Calculated properties

1. potassium magnesium aluminum fluoride (KMgAlF$_6$) [#74]: r2SCAN, of the electrons alone, at long wavelengths birefringence 0.006, index of refraction (n) 1.361